Computed values

rock-salt TiN (No. 225), substitutional Bi impurity at the Ti site, 1 in 16 by DFT-PBE → near-Fermi-level density of states (DOS, window half-width ≈ 0.4 eV) 0.381 states/eV per atom
CoAl3 (111) (No. 221), 10.9 Å film by DFT-PBEsol → theoretical energy gap 0.00 eV
MoCr2Ge6 (001) (No. 21), 6.7 Å film by DFT-PBEsol (remark: doubtful: it includes the strain energy of another functional's geometry) → surface energy per unit area 1.54 J m⁻²
beta-Si3N4, neutral Si vacancy, 42-atom cell, Si-rich by SevenNet-l3i5 (machine-learned potential) → defect formation energy 11.08 eV
Sr2SbPSe6, free-standing 2D crystal by DFT-PBE (remark: doubtful) → conduction band minimum below the vacuum level 4.52 eV
In3P2As (No. 156), substitutional Ge impurity at the P site (site 1 of 2), 25% Ge by revPBE (remark: doubtful) → net spin magnetic moment per cell 0.115 Bohr magnetons, largest on-site spin moment 0.021 Bohr magnetons
InGaSe2 (No. 156), free-standing 2D crystal, 3 layers by PBE+D3(BJ) (remark: doubtful) → VBM depth below vacuum 5.30 eV
MgSn2GeO4, free-standing 2D crystal by SCAN → theoretical energy gap 2.83 eV
MgZnO2 (110) (No. 123), 10.7 Å film by DFT-PBE → VBM depth below vacuum 4.60 eV
CaF2-type NiSi2 (110), 7.6 Å film by DFT-r2SCAN → near-Fermi-level density of states (DOS, window half-width ≈ 0.2 eV) 0.240 states/eV per atom
Al5InGa2N8 (No. 8) by PET-OMAD-S (machine-learned potential) → K0 184 GPa
SnSi2Ge3 (No. 156), substitutional Ga impurity at the Sn site, 1 in 4 by DFT-PBEsol → near-Fermi-level density of states (DOS, window half-width ≈ 0.4 eV) 0.097 states/eV per atom
HfTiO4 (I-4m2), (100) surface, 7.7 Å film by HSEsol → VBM depth below vacuum 7.94 eV
CuGaSSe (No. 24), neutral Ga on the S site, 32-atom cell, from the pure elements by MACE-MPA-0 (machine-learned potential) → defect formation energy 2.16 eV
Fe3NiAs8 (No. 10) by PET-OMat-S (machine-learned potential) → E_form -0.25 eV atom⁻¹
Zr2Pt2SeS7, free-standing 2D crystal by HSE06@PBE → theoretical energy gap 1.67 eV